Simulation summary

SrMnSi [P4/nmm] | GGA-PBEsol | orbital moment of the most magnetic element 0.028 μB | Poisson's ratio (Hill average) 0.211 | longitudinal speed of sound in a polycrystal 4.035 km/s | transverse speed of sound in a polycrystal 2.442 km/s | elastic Debye temperature 281.8 K
VMn2Si [No. 123], +1.5% (001) biaxial strain | vdW-DF2 | orbital moment of the most magnetic element 0.013 μB | energy relative to the unstrained cell 5.786 meV/atom | mean in-plane stress, positive in tension 5.301 GPa
TiFe2In [No. 123] | GGA-PBEsol | orbital moment of the most magnetic element 0.027 μB
Co2Ag3Al3 [No. 123], at 2.5 GPa | r2SCAN+rVV10 (remark: doubtful) | orbital moment of the most magnetic element 0.037 μB
TaRuCoGa [F-43m], -2% biaxial strain in the (111) plane | GGA-PBEsol | orbital moment of the most magnetic element 0.034 μB | energy relative to the unstrained cell 15.23 meV/atom | mean in-plane stress, positive in tension -8.700 GPa
FePdS2 [No. 187], at 4 GPa | r²SCAN (remark: doubtful) | orbital moment of the most magnetic element 0.033 μB
CoAg [No. 166] | LDA | orbital moment of the most magnetic element 0.094 μB
Fe7Al [No. 139] | LDA | orbital moment of the most magnetic element 0.037 μB | Poisson's ratio (Hill average) 0.297 | longitudinal speed of sound in a polycrystal 6.722 km/s | transverse speed of sound in a polycrystal 3.610 km/s | elastic Debye temperature 546.9 K
Y3FeGa5 [No. 189] | r²SCAN (remark: doubtful) | orbital moment of the most magnetic element 0.177 μB
Co2MnPd [P4/nmm] | r²SCAN (remark: doubtful) | orbital moment of the most magnetic element 0.013 μB
Rb2LiMnH6 [No. 164] | GGA-PBEsol (remark: doubtful: the smearing may have much effect on the result) | orbital moment of the most magnetic element 0.002 μB
CrVZrN3 [P3m1], +1.5% biaxial strain in the (0001) plane | r²SCAN (remark: doubtful) | orbital moment of the most magnetic element -0.021 μB | energy relative to the unstrained cell 7.100 meV/atom | mean in-plane stress, positive in tension 7.106 GPa
Rh3Co [No. 221], +1.5% strain along the [110] axis, no transverse cell relaxation | GGA-PBEsol | orbital moment of the most magnetic element 0.088 μB | energy relative to the unstrained cell 3.717 meV/atom | uniaxial stress, positive in tension 6.673 GPa
MnCo3Pd2Ni2 [No. 115] | LDA | orbital moment of the most magnetic element 0.019 μB | Poisson's ratio (Hill average) 0.303 | longitudinal speed of sound in a polycrystal 5.841 km/s | transverse speed of sound in a polycrystal 3.107 km/s | elastic Debye temperature 458.8 K
MnPb2 [I4/mcm], on the lattice of MnSn2 | r²SCAN (remark: doubtful) | orbital moment of the most magnetic element 0.055 μB
Heusler MnFe2Si, (001)-plane biaxial strain: +2%, cell clamped out of plane | LDA | orbital moment of the most magnetic element 0.020 μB | energy relative to the unstrained cell 13.92 meV/atom | mean in-plane stress, positive in tension 10.61 GPa
CoNi2Al [No. 123], lattice parameters set to CoNi2Ga values | GGA-PBEsol | orbital moment of the most magnetic element 0.087 μB
RuPt6Ni [P4/mmm] | r²SCAN (remark: doubtful) | orbital moment of the most magnetic element 0.060 μB
MnFe3PtCo [No. 25] | r²SCAN (remark: doubtful) | orbital moment of the most magnetic element 0.046 μB
Mn2RuGa [No. 123] | GGA-PBEsol (remark: not the ground state) | orbital moment of the most magnetic element 0.025 μB
Fe2CrCSn [No. 123], -2% (001) biaxial strain | r²SCAN (remark: doubtful) | orbital moment of the most magnetic element 0.007 μB | energy relative to the unstrained cell 12.68 meV/atom | mean in-plane stress, positive in tension -8.988 GPa
MnRhCoGe [No. 216], +2% strain along the [111] axis, no transverse cell relaxation | GGA-PBEsol | orbital moment of the most magnetic element 0.023 μB | energy relative to the unstrained cell 5.091 meV/atom | uniaxial stress, positive in tension 6.527 GPa
ScFeC2 [No. 38], +1.6% (001) biaxial strain | GGA-PBEsol | orbital moment of the most magnetic element 0.026 μB | energy relative to the unstrained cell 4.541 meV/atom | mean in-plane stress, positive in tension 4.469 GPa
MnHg3Se4 [No. 215], -0.5% (111) biaxial strain | GGA-PBEsol (remark: doubtful: the differences between the cells may be largely numerical noise or rounding) | orbital moment of the most magnetic element 0.013 μB